According to r2SCAN, a (001) slab of intermetallic Pd₄Ag₃ in I4/mmm, No. 139 (14.0 Å film) has a mean distance to the nearest neighbour of 2.786 Å, a distance between the film's outermost nuclei of 11.93 Å and a shortest distance between two atoms of 2.775 Å.
At the PBEsol level, a thin (110)-oriented layer of SnSe (tin selenide) (about 8 Å thick, with S for the outermost Se) shows a mean distance to the nearest neighbour of 2.710 Å, a height between the outermost atoms of 6.277 Å and a distance from a replaced site to the nearest atom of the rest of the film of 2.659 Å.
At the r2SCAN level, the (100) surface of TiSiNbGe3 in C2 (8.6 Å film) shows a mean distance to the nearest neighbour of 2.600 Å, a distance between the film's outermost nuclei of 7.033 Å and a shortest distance between two atoms of 2.554 Å.
At the r2SCAN level, the (001) surface of Sc3Se2S in Immm (22.8 Å film) shows a mean distance to the nearest neighbour of 2.600 Å, a distance between the film's outermost nuclei of 21.34 Å and a shortest distance between two atoms of 2.462 Å.